1. a-In–Ga–Zn–O with cation ratio In:Ga:Zn = 10:1:1, Zn atom (bonded to 5 O; to 4 O without the defect; 2.74 Å from the defect) at interstitial H (charge -1; as a hydroxyl; nearest metals Ga at 2.7 Å, Zn at 2.7 Å, In at 2.8 Å, In at 3.0 Å and In at 3.2 Å): r2SCAN meta-GGA (remark: not checked against measurements; a learned potential made the glass; it may ionize in a larger cell; metals trap two of the electrons, and in HSE06 such forms are almost never as stable as charge +1; includes a lasting rearrangement of the glass; without the cell's charged background, about 0.2 eV higher per unit of positive charge; with the core hole its sign may differ) initial-state Zn 1s binding-energy shift (relative to its element's mean in the defect-free film) -0.05 eV, initial-state Zn 1s binding-energy shift (relative to the same atom without the defect) -0.39 eV